First-principles data

Within PBEsol, Ti₂ZrTaSi₄ (space group #6) is found to have an electronic density of states near the Fermi level (within about 0.2 eV) of 0.461 states/eV per atom.
Within r2SCAN+rVV10, VSnTe₄ (space group #10) is found to have an electronic density of states near the Fermi level (within about 0.2 eV) of 0.624 states/eV per atom, a spin polarization near the Fermi level of 25.28 % and a highest spin magnetic moment among all atomic sites of 1.632 μB.
C54-TiSi₂ (uniaxially strained by +2.4% along [010]) was studied in r²SCAN (remark: doubtful: the average over energy may be far from the value at the Fermi level itself, and can even change the other way), where its electronic density of states near the Fermi level (within about 0.2 eV) equals 0.354 states/eV per atom.
Within r2SCAN+rVV10, VTaSe₄ (space group #65) is found to have an electronic density of states near the Fermi level (within about 0.2 eV) of 0.520 states/eV per atom, a spin polarization near the Fermi level of 76.67 % and a highest spin magnetic moment among all atomic sites of 1.944 μB.
Within PBEsol, RuNiGeSi (space group #99) is found to have an electronic density of states near the Fermi level (within about 0.2 eV) of 0.345 states/eV per atom, an intraband plasma frequency ωp (isotropic average) of 4.841 eV, an in-plane Drude plasma frequency of 5.176 eV, an intraband plasma frequency ωp (E ∥ c) of 4.090 eV, a (ρλ)_avg over directions of 12.64 10⁻¹⁶ Ω m² and a (ρλ)_ab of 11.25 10⁻¹⁶ Ω m².
WPtS₂Se₂ (space group #12) (at a pressure of 3 GPa) was studied in r2SCAN+rVV10, where its electronic density of states near the Fermi level (within about 0.2 eV) equals 0.425 states/eV per atom.
Within PBE, WMo₂C₃ (space group #187) (at a pressure of 9 GPa) is found to have an electronic density of states near the Fermi level (within about 0.2 eV) of 0.191 states/eV per atom.
LiPbAlBi2 (space group Pmmm) was studied in PBE, where its electronic density of states near the Fermi level (within about 0.2 eV) equals 0.516 states/eV per atom.